We ran DFT (PBEsol) on the (11-20) surface of In3P2Sb (P3m1) (6.5 Å film) and found that its electron affinity is 4.58 eV.
When a (11-20)-oriented surface of rhombohedral Al2NP (R3m, rhombohedral) (10.3 Å thin film) is calculated with rSCAN, the electron affinity is 4.00 eV.
We ran DFT (PBEsol) on the (001) surface of HfGeO4 (I41/a) (10.5 Å film) and found that its electron affinity is 3.85 eV.
When the (010) surface of TiRuO4 (Cmmm) (6.6 Å film) is calculated with HSE06 hybrid DFT (remark: doubtful: this k-mesh is coarse for a metal), the electron affinity is 5.20 eV.
We ran HSE06 hybrid DFT on a 2D sheet of rhombohedral Sb2Te3 (R-3m, rhombohedral) (3L) and found that its electron affinity is 4.29 eV.
We ran rSCAN on a (001)-oriented surface of orthorhombic CdCl2 (Pnnm, orthorhombic) (7.8 Å thin film) and found that its electron affinity is 4.70 eV.
When the (001) surface of NaSbO2 (C2/c) (10.9 Å film) is calculated with DFT (PBEsol), the electron affinity is 3.22 eV.
In experiments on AlN (P63mc), the electron affinity is 1.9 eV. We ran DFT (PBEsol) on a (001)-oriented surface of cubic AlN (Fm-3m, cubic) (6.1 Å thin film) and found that its electron affinity is 1.66 eV.
When a 2D sheet of rhombohedral HfZrTiS6 (R3, rhombohedral) (2L) is calculated with rev-vdW-DF2, the electron affinity is 5.71 eV.
We ran DFT (PBE) on a (110)-oriented surface of tetragonal AgO4I (I-42m, tetragonal) (11.1 Å thin film) and found that its electron affinity is 6.49 eV.
We ran DFT (PBEsol) on a (11-20)-oriented surface of rhombohedral AgGaNBr (R3m, rhombohedral) (8.3 Å thin film) and found that its electron affinity is 5.46 eV.
When a 2D sheet of rhombohedral InGaSSe (R3m, rhombohedral) (2L) is calculated with r²SCAN+D3(BJ) (remark: doubtful), the electron affinity is 4.76 eV.
When the (11-20) surface of MgCd2SeTe2 (P3m1) (6.8 Å film) is calculated with DFT (PBE), the electron affinity is 3.73 eV.
Measurements on GaAs (F-43m) find an electron affinity of 4.07 eV (300 K). When the (10-10) surface of wurtzite GaAs (P63mc) (3.5 Å film) is calculated with HSE06@PBE, the electron affinity is 3.24 eV.
We ran PBE+D3(BJ) on the (110) surface of 3C-SiC (F-43m) (9.3 Å film, hydrogen-capped) and found that its electron affinity is 2.88 eV.
When a (001)-oriented film of SrH2 (thickness of about 14 Å, with substitution of the outermost H by Cl) is calculated with DFT (PBE), the electron affinity is 2.33 eV.
When a (100)-oriented surface of orthorhombic SrCl2 (Pnnm, orthorhombic) (9.9 Å thin film) is calculated with r²SCAN+D3(BJ)-ATM, the electron affinity is 1.99 eV.
When a (010)-oriented surface of orthorhombic In3AsSb2 (Imm2, orthorhombic) (6.9 Å thin film) is calculated with DFT (PBE), the electron affinity is 4.32 eV.
When a (11-20)-oriented surface of trigonal SrBi2O6 (P-31m, trigonal) (5.6 Å thin film) is calculated with DFT-LDA, the electron affinity is 6.36 eV.
As measured, CdSe (P63mc) has an electron affinity of 4.95 eV (approximate value). When a (110)-oriented surface of zinc-blende CdSe (11.0 Å thin film) is calculated with PBE+D3(BJ), the electron affinity is 4.48 eV.
In the lab, SnO2 (P42/mnm) shows an electron affinity of 4.8 eV. When a (001)-oriented surface of rutile SnO2 (9.7 Å thin film) is calculated with DFT (PBE), the electron affinity is 6.03 eV.
We ran r²SCAN+rVV10 on a sheet of VOCl (Pmmn) (1 layer) and found that its electron affinity is 5.46 eV.
When a (100)-oriented surface of monoclinic Pb5SeTe4 (C2/m, monoclinic) (6.6 Å thin film) is calculated with vdW-DF-cx, the electron affinity is 3.89 eV.
We ran HSE06 hybrid DFT on a sheet of Sc2Te3 (R-3m) (2 layers) and found that its electron affinity is 4.56 eV.